Q: What does PBEsol on HSE06 geometries give for a defect pair of substitutional Sn and substitutional Mg in cubic C [#227] (defect charge +2, total spin 1, approximate point group C3v) (remark: probably depends on the cell's size)?
A: The net spin on all the C atoms is 1.93 electrons, the net spin on all the Mg atoms is 0.03 electrons and the net spin on all the Sn atoms is 0.04 electrons.

Task: estimate the r²SCAN on HSE06 geometries result for C on O's site next to Ti on Ga's site in beta-Ga2O3 [C2/m] (charge 0, spin 1/2, on the Ga site with 6 O at a mean 2.00 Å and the O site with 3 Ga at a mean 1.87 Å, about Cs symmetry) (remark: this charge is never the stable one).
Answer: net spin on all the C atoms 0.69 electrons, net spin on all the Ga atoms 0.01 electrons, net spin on all the O atoms 0.18 electrons and net spin on all the Ti atoms 0.12 electrons

Task: estimate the r²SCAN on HSE06 geometries result for C on Si's site next to Hf on Si's site in alpha-quartz SiO2 [P3221] (charge +1, spin 1/2, about C1 symmetry).
Answer: net spin on all the C atoms 0.00 electrons, net spin on all the Hf atoms 0.00 electrons, net spin on all the O atoms 1.01 electrons and net spin on all the Si atoms -0.01 electrons

Q: What does PBEsol on HSE06 geometries give for Mn at the Si position in 3C-CSi (3C phase, 0 charge state, spin-3/2 state, near-Cs symmetry)?
A: The net spin on all the C atoms is 0.01 electrons, the net spin on all the Mn atoms is 2.58 electrons and the net spin on all the Si atoms is 0.41 electrons.

Task: estimate the r²SCAN on HSE06 geometries result for a defect pair of Ga at the Zr position and C at the O position in baddeleyite (O2Zr) (charge state +2, total spin 1/2, O site with CN = 3 (avg. O–Zr 2.09 Å), point group ≈ C1).
Answer: net spin on all the C atoms 0.47 electrons, net spin on all the Ga atoms 0.03 electrons, net spin on all the O atoms 0.29 electrons and net spin on all the Zr atoms 0.20 electrons

Q: What does PBEsol on HSE06 geometries give for C on N's site next to P on Si's site in Si2N2O [Cmc21] (charge -1, spin 1/2, about C1 symmetry) (remark: this charge is never the stable one)?
A: The net spin on all the C atoms is 0.02 electrons, the net spin on all the N atoms is 0.29 electrons, the net spin on all the O atoms is 0.18 electrons, the net spin on all the P atoms is 0.42 electrons and the net spin on all the Si atoms is 0.09 electrons.

Q: What does HSE06 hybrid DFT give for a defect pair of W at the Hf position and C at the O position in baddeleyite-type HfO2 (charge state +1, total spin 1/2, O site with CN = 4 (avg. O–Hf 2.20 Å), point group ≈ C1) (remark: this charge is never the stable one)?
A: The net spin on all the C atoms is 0.69 electrons, the net spin on all the Hf atoms is 0.08 electrons, the net spin on all the O atoms is 0.26 electrons and the net spin on all the W atoms is -0.02 electrons.